First-principles data

crystal; symmetry; case; theory; ionization potential [eV]
LaYO2Te; I4mm; (100) surface, 8.0 Å film; r2SCAN; 2.90
Cd4 Mg1 O5; -; (001) film, thickness ≈ 9 Å; vdW-DF3-opt1; 5.12
GaB3N3P; P3m1; (11-20) surface, 5.8 Å film; r²SCAN+rVV10; 5.00
Ag1 La3 O6; P2/m, #10; (110) surface plane, slab thickness = 6.4 Å; r²SCAN+D3(BJ)-ATM; 5.53